Calculated properties

Formula & Symmetry & Case & Theory & Result \\
\hline
Ti2NbMo3N6 & R3 & C substituting for N (site 1 of 2), 1 in 24 & PET-OMat-S (machine-learned potential) & energy of substitution 1.4 eV \\
Mo$_2$RuCu & P4mm, No. 99 & Mo-site Pb (next to 2 Cu, 8 Mo and 4 Ru), 1 in every 16 substituted & DFT-PBEsol & average DOS within approximately ±0.4 eV of the Fermi level 0.965 states/eV per atom \\